{"formula": "zircon-type hafnium(IV) silicate", "case": "complex formed by fluorine incorporated on the oxygen sublattice and an oxygen vacancy, net charge 0, electron spin 1/2, roughly Cs local symmetry", "xc": "r²SCAN on HSE06 geometries", "remark": "this charge is never the stable one", "summed spin population Σρ(F) [electrons]": 0.06, "summed spin population Σρ(Hf) [electrons]": 0.27, "summed spin population Σρ(O) [electrons]": 0.24, "summed spin population Σρ(Si) [electrons]": 0.43}
{"formula": "hexagonal La2O3", "sg": "P-3m1", "case": "F on O's site next to Zr on La's site, charge -1, spin 1/2, on the O site with 6 La at a mean 2.73 Å, about C1 symmetry", "xc": "r²SCAN on HSE06 geometries", "remark": "the cell is far too small for this state", "summed spin population Σρ(F) [electrons]": 0.00, "summed spin population Σρ(La) [electrons]": 0.56, "summed spin population Σρ(O) [electrons]": 0.43, "summed spin population Σρ(Zr) [electrons]": 0.01}
{"formula": "hexagonal germanium(IV) oxide", "case": "complex formed by fluorine incorporated on the oxygen sublattice and fluorine incorporated on the oxygen sublattice, +1 charge state, S = 1/2, symmetry close to C1", "xc": "HSE06", "remark": "this charge is never the stable one", "summed spin population Σρ(F) [electrons]": 0.10, "summed spin population Σρ(Ge) [electrons]": 0.56, "summed spin population Σρ(O) [electrons]": 0.34}